Calculated properties

IrN₂ (P2₁/c, No. 14) was studied in GW (G0W0 from r2SCAN), where its calculated minimum direct band gap equals 1.45 eV, its VBM quasiparticle weight Z equals 0.77, its quasiparticle residue at the bottom of the conduction band equals 0.76, its calculated energy gap including spin-orbit interaction equals 0.87 eV and its calculated smallest direct gap including spin–orbit coupling (SOC) equals 1.43 eV. Pt₄Ti₃Si₄ (Immm, No. 71) was studied in r2SCAN, where its average partial charge on titanium by Bader partitioning equals 1.44 e, its average partial charge on platinum by Bader partitioning equals -1.66 e and its average partial charge on silicon by Bader partitioning equals 0.58 e. Within r2SCAN, RuScSbO₆ (P4₂nm, No. 102) is found to have a me* (∥ ab) of 3.4 mₑ and a conduction-band effective mass along c of 12 mₑ. ZnPrSbO (P4/nmm, No. 129) was studied in HSE06 (remark: 4f levels left out), where its calculated minimum direct band gap equals 0.75 eV. Cd₂Rb₂TeO₆ (C2/m, No. 12) was studied in r2SCAN, where its average electron effective mass equals 0.38 mₑ. Within r2SCAN, Au₃FeSc₄ (P4/mmm, No. 123) is found to have an average partial charge on scandium by Bader partitioning of 1.57 e, an average partial charge on iron by Bader partitioning of -1.37 e and an average partial charge on gold by Bader partitioning of -1.64 e. AmP2O7 (Pca21) was studied in r2SCAN, where its mean Bader atomic volume of americium equals 16.4 Å3, its mean Bader atomic volume of phosphorus equals 2.8 Å3 and its mean Bader atomic volume of oxygen equals 18.0 Å3. Within r2SCAN, Hf2NiPt5 (Pbam) is found to have a formation energy per atom of -1.05 eV/atom.